With transition-state theory on optB88-vdW//r2SCAN+rVV10, we obtain for the reaction Ru(tmm)(CO)3 → Ru(tmm)(CO)2* + CO* (Ru(tmm)(CO)3 = tricarbonyl(trimethylenemethane)ruthenium) at a full inhibitor layer of butyltrihydroxysilane (bound by Si(nBu)(OH)3 → SiC4H11O3* + ½ H2; 5.4 per nm²), less one molecule per cell, on clean Cu(111) surface (lateral cell area 1.48 nm², under 10 Pa of gas) (remark: not checked against measurements; a lower path may exist; a surface atom is drawn up, over an unknown barrier; from a constrained structure, not a true saddle; its electronic state is in doubt; the final products' energy is unknown; the inhibitors move aside, over an unknown barrier; the reference layer relaxed to a lower form; with estimated vibrations) a log10(r_net / s⁻¹) per site at 150 °C, competing reactions neglected of -41.4, a log10(r_net / s⁻¹) per site at 250 °C, competing reactions neglected of -33.7 and a log10(r_net / s⁻¹) per site at 350 °C, competing reactions neglected of -28.4. With transition-state theory on optB88-vdW//r2SCAN+rVV10, we obtain for the reaction Si-H* + Hf(NEtMe)4 → Si-Hf(NEtMe)3* + HNEtMe (Hf(NEtMe)4 = tetrakis(ethylmethylamido)hafnium) on (101)-oriented α-cristobalite SiO₂ with surface Si–H species at an areal density of 4.9 nm⁻² (lateral cell area 1.63 nm², under 10 Pa of gas) (remark: r2SCAN+rVV10 missed its lab check on sticking probabilities; with estimated vibrations) a log10(r_net / s⁻¹) per site at 150 °C, competing reactions neglected of -10.8, a log10(r_net / s⁻¹) per site at 250 °C, competing reactions neglected of -9.9, a log10(r_net / s⁻¹) per site at 350 °C, competing reactions neglected of -9.3 and a log10(r_net / s⁻¹) per site at 450 °C, competing reactions neglected of -8.8. Calculations on the reaction O-H* + HfCp(OMe)3 → O-Hf(OMe)3* + CpH (HfCp(OMe)3 = (cyclopentadienyl)trimethoxohafnium) at a full inhibitor layer of acetic acid (bound by AcOH + OH* → C2H3O2* + H2O; 6.7 per nm²), less one molecule per cell, on amorphous HfO2 with 6.7 OH per nm² (1.19 nm² cell, gas at 10 Pa) with transition-state theory on r2SCAN+rVV10 (remark: not checked against measurements; a surface atom is drawn up, over an unknown barrier; an unconfirmed saddle; one patch of a glass that a learned potential made; with estimated vibrations) yield a log10(r_net / s⁻¹) per site at 150 °C, competing reactions neglected of -15.7, a log10(r_net / s⁻¹) per site at 250 °C, competing reactions neglected of -14.1 and a log10(r_net / s⁻¹) per site at 350 °C, competing reactions neglected of -13.0. Calculations on the reaction [C6H5N]H* + Si2Cl6 → [C6H5N]Si(SiCl3)Cl2* + HCl at a full inhibitor layer of aniline (bound by aniline → C6H6N* + ½ H2; 4.5 per nm²), less one molecule per cell, on bare (100) face of TiN (lateral cell area 1.78 nm², under 10 Pa of gas) with transition-state theory on rev-vdW-DF2//r2SCAN+rVV10 (remark: not checked against measurements; from a constrained structure, not a true saddle; with estimated vibrations) yield a log10(r_net / s⁻¹) per site at 250 °C, competing reactions neglected of -12.1, a log10(r_net / s⁻¹) per site at 400 °C, competing reactions neglected of -9.7 and a log10(r_net / s⁻¹) per site at 550 °C, competing reactions neglected of -8.1. Calculations on the reaction [C3H2N2]H* + Hf(NMe2)4 → [C3H2N2]Hf(NMe2)3* + HNMe2 (Hf(NMe2)4 = tetrakis(dimethylamido)hafnium) at a full inhibitor layer of imidazole (bound by imidazole → C3H3N2* + ½ H2; 6.1 per nm²) on clean W(110) surface (lateral cell area 1.48 nm², under 10 Pa of gas) with transition-state theory on optB88-vdW//r2SCAN+rVV10 (remark: not checked against measurements; with estimated vibrations) yield a log10(r_net / s⁻¹) per site at 150 °C, competing reactions neglected of -12.3, a log10(r_net / s⁻¹) per site at 250 °C, competing reactions neglected of -11.3 and a log10(r_net / s⁻¹) per site at 350 °C, competing reactions neglected of -10.5. Calculations on the reaction [C5HF6O2]* + Ru(tmm)(CO)3 → [C5HF6O2]Ru(tmm)(CO)2* + CO (Ru(tmm)(CO)3 = tricarbonyl(trimethylenemethane)ruthenium) at a full inhibitor layer of hexafluoroacetylacetone (enol) (bound by Hhfac → C5HO2F6* + ½ H2; 2.5 per nm²) on clean Ru(0001) surface (lateral cell area 1.57 nm², under 10 Pa of gas) with transition-state theory on r2SCAN+rVV10 (remark: not checked against measurements; from a constrained structure, not a true saddle; the final products' energy is unknown; with estimated vibrations) yield a log10(r_net / s⁻¹) per site at 150 °C, competing reactions neglected of -33.6, a log10(r_net / s⁻¹) per site at 250 °C, competing reactions neglected of -27.5 and a log10(r_net / s⁻¹) per site at 350 °C, competing reactions neglected of -23.2.